Simulation summary

- MgHgS2 [P-4m2]: GW (G0W0@PBE) calculated band gap Eg 1.9 eV
- SrF2 [Pnma, no. 62], (001) slab, film thickness 7.4 Å: PBEsol calculated band gap Eg 6.4 eV